monoclinic Na3Tl2InO6 (sodium thallium indium oxide) (C2/m, No. 12); r2SCAN meta-GGA; elastic constant (C11): 197 GPa; elastic constant (C12): 80.2 GPa; elastic constant (C13): 46.0 GPa; elastic constant (C22): 199 GPa; elastic constant (C23): 45.7 GPa; elastic constant (C33): 131 GPa
cubic Ta6PdAu intermetallic (Pm-3, No. 200); r2SCAN meta-GGA; states at the Fermi level: 1.47 per eV per atom
Mg17AuAl11 (Cm); r2SCAN meta-GGA; states at the Fermi level: 0.32 per eV per atom
Zr5Au4Al (P4/mmm); r2SCAN meta-GGA; mean Bader basin volume (Zr): 15.6 Å³; mean Bader basin volume (Au): 23.9 Å³; mean Bader basin volume (Al): 21.0 Å³
SrRhAs (P213); r2SCAN meta-GGA; calculated band gap: 0.0 eV
Th2Zn17-type Sm2Fe15Al2; r2SCAN meta-GGA; elastic constant (C11): 212 GPa; elastic constant (C12): 90.4 GPa; elastic constant (C13): 70.8 GPa; elastic constant (C33): 197 GPa; elastic constant (C44): 63.1 GPa; elastic constant (C14): -0.4 GPa
monoclinic Sc4NBrCl4 (C2/m, No. 12); r2SCAN meta-GGA; reflectance (450 nm): 27 %; reflectance (550 nm): 42 %; reflectance (633 nm): 31 %; reflectance (650 nm): 30 %
Ba2InO3Cl (P4/nmm); HSE06 hybrid DFT; calculated band gap: 3.4 eV
monoclinic Ag2CuF6 (silver copper fluoride) (P2_1/c, No. 14); r2SCAN+U; formation energy: -1.5 eV per atom
hexagonal Ca6NiSb2 (calcium nickel antimonide) (P-62m, No. 189); r2SCAN+rVV10; mean Bader charge (Ca): 1.26 e; mean Bader charge (Ni): -3.10 e; mean Bader charge (Sb): -2.24 e
Mg2GaCrN4 (Pmn21); r2SCAN meta-GGA; mean Bader basin volume (Mg): 5.2 Å³; mean Bader basin volume (Ga): 9.7 Å³; mean Bader basin volume (Cr): 8.0 Å³; mean Bader basin volume (N): 16.4 Å³
orthorhombic Ba6MgAl2 intermetallic (Immm, No. 71); r2SCAN meta-GGA; magnetic moment: 0.2 μB per atom
SrMgIn6 (Amm2); r2SCAN meta-GGA; mean Bader charge (Sr): 1.32 e; mean Bader charge (Mg): 1.37 e; mean Bader charge (In): -0.45 e
TiO2 (C2/m); HSE06 hybrid DFT; calculated band gap: 3.8 eV; vs observed: TiO2 (phase not stated): band gap 3.0 eV (298 K)
ThCd2Sn (P4/mmm); r2SCAN meta-GGA; resistivity times mean free path along worst axis: 16.7 ×10⁻¹⁶ Ω m²
NiHg4 (Im-3m); r2SCAN meta-GGA; mean Bader charge (Ni): 0.11 e; mean Bader charge (Hg): -0.03 e